First-principles data

Compound	Case	Method	Remark	Initial-state Ga 1s core-level binding energy shift relative to the Ga average in the defect-free film [eV]	Initial-state Ga 1s core-level shift (CLS) from the same atom's binding energy in the pristine structure [eV]
a-InGaZnO₄ (cooling rate 270 K/ps)	Ga atom (bonded to 5 O; 3.84 Å from the defect) at an O vacancy holding two H (charge 0; as two H on metals; the missing O was bonded to 2 Ga and 1 Zn; nearest metals Zn at 1.8 Å, Ga at 2.0 Å, Ga at 2.2 Å, In at 3.6 Å and Zn at 3.7 Å)	r²SCAN	not checked against measurements; a learned potential made the glass; includes a lasting rearrangement of the glass; with the core hole its sign may differ	0.29	0.36